DFT results

Calculations on CoFeRu₄Sc₆ (space group P4/mmm, tetragonal) ((1,1) superlattice) with MACE-MPA-0 (machine-learned potential) yield a ΔEf of -0.4 eV per atom.

With PBEsol, we obtain for ordered LiLuPdSi₀.₅Ge₀.₅ (space group R3m, rhombohedral) ((2,2) superlattice) a conduction-band effective mass of 0.38 m₀.